Calculated properties

With PBE+D3, we obtain for a N-on-O substitution ($\mathrm{N_{O}}$) in rutile germanium dioxide (1 in every 16 substituted) a total magnetization of the cell of 1 Bohr magnetons and a maximum local spin moment of 0.931 Bohr magnetons.
With DFT-PBE, we obtain for a Cl-on-Se substitution ($\mathrm{Cl_{Se}}$) (next to 3 Mo) in ordered W$_{0.5}$Mo$_{0.5}$Se$_{2}$ (P$\bar{6}$m2) (with 6.25% chlorine) (remark: doubtful) a total magnetization of the cell of 0.118 Bohr magnetons and a maximum local spin moment of 0.041 Bohr magnetons.
With DFT-PBE, we obtain for a Ge-on-B substitution ($\mathrm{Ge_{B}}$) in a sheet of boron antimonide (1 in every 16 substituted) a total magnetization of the cell of 0.969 Bohr magnetons and a maximum local spin moment of 0.057 Bohr magnetons.
With DFT-PBE, we obtain for a neutral vacant Ge site ($\mathrm{Vac_{Ge}}$) (site 3 of 3) in ordered Ge$_{1.5}$Si$_{1.5}$N$_{4}$ (Pm) (28-site supercell) a total magnetization of the cell of 4 Bohr magnetons.